Computed values

Crystal	Space group	Functional	Result
Au1 Ca3 Ga3 Ge2	P-62m	r²SCAN	abs(C$_{Q}$) for Au 33.0 MHz; highest Au NQR frequency 16.5 MHz
B4 Ca2 Ir2 Rh3	Fmmm	r²SCAN	abs(C$_{Q}$) for Ir 341 MHz; highest Ir NQR frequency 171 MHz
BaIrGa3	Imma	r²SCAN	abs(C$_{Q}$) for Ir 215 MHz; highest Ir NQR frequency 113 MHz
Al6 Ba1 Ir1	P4/mmm	r²SCAN	abs(C$_{Q}$) for Ir 152 MHz; highest Ir NQR frequency 76.2 MHz
Ir1 O6 Sb1 Sr1	P-31c	r²SCAN	abs(C$_{Q}$) for Ir 610 MHz; highest Ir NQR frequency 305 MHz
Co1 Fe4 Ir1	C2/m	r²SCAN	abs(C$_{Q}$) for Ir 32.2 MHz; highest Ir NQR frequency 17.4 MHz
Sr2AuIn7	P-4m2	r²SCAN	abs(C$_{Q}$) for Au 165 MHz; highest Au NQR frequency 82.7 MHz
Cu2 Ir1 Zr1	I4/mmm	r²SCAN	abs(C$_{Q}$) for Ir 604 MHz; highest Ir NQR frequency 302 MHz
Au2 P1 Rb1 S4	I222	r²SCAN+rVV10	abs(C$_{Q}$) for Au 605 MHz; highest Au NQR frequency 305 MHz
Au1 Rb1 Te1	Pmma	r²SCAN+rVV10	abs(C$_{Q}$) for Au 553 MHz; highest Au NQR frequency 287 MHz
Ir1 Pt3 Si4 Zr2	P-4m2	r²SCAN	abs(C$_{Q}$) for Ir 297 MHz; highest Ir NQR frequency 149 MHz
Au2 Rb1 Sb1 Se4	I222	r²SCAN+rVV10	abs(C$_{Q}$) for Au 559 MHz; highest Au NQR frequency 282 MHz
K$_{2}$HgPt(CN)$_{6}$·2H$_{2}$O	P2$_{1}$/c	r²SCAN+rVV10	abs(C$_{Q}$) for Hg 897 MHz; highest Hg NQR frequency 451 MHz
Al1 Au2 Sc1	P6$_{3}$/mmc	r²SCAN	abs(C$_{Q}$) for Au 9.57 MHz; highest Au NQR frequency 4.79 MHz
BaOsTeO6	P312	r²SCAN	abs(C$_{Q}$) for Os 471 MHz; highest Os NQR frequency 236 MHz
Au1 Ni2 Zn3	P4/mmm	r²SCAN	abs(C$_{Q}$) for Au 196 MHz; highest Au NQR frequency 97.9 MHz
Au1 Ir1 Pd1 Zn3 Zr3	P-6	r²SCAN	abs(C$_{Q}$) for Ir 785 MHz; highest Ir NQR frequency 392 MHz
Au2 Ca5 Cu1	Pbam	r²SCAN	abs(C$_{Q}$) for Au 47.7 MHz; highest Au NQR frequency 25.4 MHz
ScIrAl	Pnma	r²SCAN	abs(C$_{Q}$) for Ir 188 MHz; highest Ir NQR frequency 99.5 MHz
Ca2Au2Sn	P4/mbm	r²SCAN	abs(C$_{Q}$) for Au 366 MHz; highest Au NQR frequency 184 MHz
Al3 Au1 Sr1	I4mm	r²SCAN	abs(C$_{Q}$) for Au 96.1 MHz; highest Au NQR frequency 48.1 MHz
Ca2IrAl3	P63/mmc	r²SCAN	abs(C$_{Q}$) for Ir 227 MHz; highest Ir NQR frequency 113 MHz
Ca1 La1 Mg1	P4/nmm	r²SCAN	abs(C$_{Q}$) for Mg 0.217 MHz; highest Mg NQR frequency 0.065 MHz
Mg2 Sc2 Y3	Cmmm	r²SCAN	abs(C$_{Q}$) for Mg 4.49 MHz; highest Mg NQR frequency 1.24 MHz
Yb2MgOsO6	R-3	r²SCAN	abs(C$_{Q}$) for Os 141 MHz; highest Os NQR frequency 70.4 MHz
Ir1 La1 Si1	P2$_{1}$3	r²SCAN	abs(C$_{Q}$) for Ir 737 MHz; highest Ir NQR frequency 369 MHz
MgIrP	P21/c	r²SCAN	abs(C$_{Q}$) for Ir 117 MHz; highest Ir NQR frequency 65.8 MHz
Ir3 La2 Sn1	R-3m	r²SCAN	abs(C$_{Q}$) for Ir 300 MHz; highest Ir NQR frequency 172 MHz
Au2 Pd9 Zr1	P4/mmm	r²SCAN	abs(C$_{Q}$) for Au 19.7 MHz; highest Au NQR frequency 9.85 MHz
Al1 Ir1 Mn1 Ti1	I-4m2	r²SCAN	abs(C$_{Q}$) for Mn 0.280 MHz; highest Mn NQR frequency 0.084 MHz; Ir-site V$_{zz}$ -0.91 ×10²¹ V/m²; asymmetry parameter of the electric field gradient at Ir 0.00; abs(C$_{Q}$) for Ir 17.9 MHz; highest Ir NQR frequency 8.97 MHz
SrIrGe	P213	r²SCAN	abs(C$_{Q}$) for Ir 404 MHz; highest Ir NQR frequency 202 MHz
Al1 Au3 Hf1	Pm-3m	r²SCAN	abs(C$_{Q}$) for Hf 996 MHz; highest Hf NQR frequency 213 MHz